Compound & Symmetry & System & Method & Remark & Result \\
\hline
tetragonal NaAlSe2 & I-42d, tetragonal & - & DFT-PBEsol & - & Debye temperature (elastic) 189.1 K \\
Ta5Ru6Cu & Immm & neutral H interstitial, 24-atom cell, from the pure elements & PET-OMat-S (machine-learned potential) & - & ΔE_f 0.6 eV \\
monoclinic Y2Au2SiGe & Cm, monoclinic & - & DFT-r2SCAN & - & V/N 21 Å³ per atom \\
La2Pt3HfGe4 & P-4m2 & - & SG4 & - & DOS within ~0.4 eV of E_F 0.389 states/eV per atom \\
tetragonal Ba2CaCu2ZnO6 & P4/mmm, tetragonal & - & DFT-PBEsol & - & formation energy per atom -1.8 eV/atom \\
monoclinic AgIBr2(100) surface & C2/m, monoclinic & 3.7 Å thick film & r2SCAN+D4 & - & surface energy 0.2 J/m2 \\
Ni & Fm-3m & Ga substituting for Ni, 1 in 27 & MACE-MPA-0 (machine-learned potential) & - & energy of substitution -1.0 eV \\
monoclinic In4Al4P3As5 & Cm, monoclinic & neutral In monovacancy (VIn) (site 4 of 4), 32-atom simulation cell, with respect to the elemental phases & MS0 & doubtful: it includes the strain energy of another functional's geometry & ΔE_f 3.7 eV \\
HfZr3Si8 & Cm & - & DFT-PBEsol & - & V/N 16 Å³ per atom \\
orthorhombic Sc2HfNiCu2Al3(010) surface & Amm2, orthorhombic & 12.0 Å thick film & HISS & - & DOS within ~0.2 eV of E_F 0.421 states/eV per atom \\
rhombohedral Ti2NbMo3N6 & R3, rhombohedral & Zr substitutional on Ti (ZrTi) (site 1 of 2), site fraction 1/8 & r2SCAN+SOC & - & energy of substitution 0.7 eV \\
cubic ordered W0.75Mo0.25 & Fm-3m, cubic & neutral W monovacancy (VW) (next to 8 W), 32-atom simulation cell, Mo-rich chemical potentials & DFT-r2SCAN & doubtful & ΔE_f 3.4 eV \\
triclinic Zr7C2N5 & P-1, triclinic & - & DFT-r2SCAN & - & unit-cell edge length a 3.267 Å; cell length b 5.665 Å; lattice constant c 9.810 Å \\
orthorhombic ordered CdSe0.6Te0.4 & Imm2, orthorhombic & - & TPSS & - & electron effective mass 0.07 m_e \\
monoclinic SrPO3F (strontium monofluorophosphate) & P21/c, monoclinic & (001) facet, 6.9 Å thick film & HSEsol & - & calculated bandgap energy 6.6 eV \\
Pd8Al & - & (001)-oriented film, approximately 8 Å thick, with Si on the outermost Al sites & DFT-r2SCAN & - & workfunction 4.9 eV \\